Simulation summary

Formula, Space group, Case, Functional, Result
magnesium rhodium silicide MgRhSi2, "Cmcm, no. 63", "(010) surface, 17.9 Å film", DFT-r2SCAN, mean nearest-neighbor separation 2.489 angstrom; separation of the film's two opposite outermost atomic planes 16.53 angstrom; smallest interatomic separation 2.440 angstrom
Y5SiSe5(100) slab, "C2/m, no. 12", 6.1 Å film, DFT-r2SCAN, mean nearest-neighbor separation 2.822 angstrom; separation of the film's two opposite outermost atomic planes 4.411 angstrom; smallest interatomic separation 2.757 angstrom
scandium tin oxide Sc3SnO, "P4/mbm, no. 127", "(100) surface, 9.2 Å film", DFT-r2SCAN, mean nearest-neighbor separation 2.316 angstrom; separation of the film's two opposite outermost atomic planes 8.572 angstrom; smallest interatomic separation 2.011 angstrom
Y3Pt2Ga4, C2/m, "(001) surface, 15.4 Å film", DFT-r2SCAN, mean nearest-neighbor separation 2.690 angstrom; separation of the film's two opposite outermost atomic planes 13.99 angstrom; smallest interatomic separation 2.516 angstrom
CsRhSe2, R3m, "(11-20) surface, 7.8 Å film", DFT-r2SCAN, mean nearest-neighbor separation 2.685 angstrom; separation of the film's two opposite outermost atomic planes 7.427 angstrom; smallest interatomic separation 2.364 angstrom
Pt2AgGa2 intermetallic, "P4/mbm, no. 127", "(100) surface, 11.1 Å film", DFT-r2SCAN, mean nearest-neighbor separation 2.594 angstrom; separation of the film's two opposite outermost atomic planes 9.747 angstrom; smallest interatomic separation 2.513 angstrom
Sn3S4Se2, "C2/m, no. 12", "two-dimensional (2D) nanosheet, 1 layer", r²SCAN+D3(BJ), mean nearest-neighbor separation 2.595 angstrom; vertical distance between the top and bottom atoms 3.248 angstrom; cell parameter a 3.713 angstrom; cell parameter along the b axis 19.26 angstrom
Y4ZnAl, P4/mmm, "(101) surface, 10.1 Å film", DFT-r2SCAN, mean nearest-neighbor separation 3.059 angstrom; separation of the film's two opposite outermost atomic planes 9.080 angstrom; smallest interatomic separation 2.994 angstrom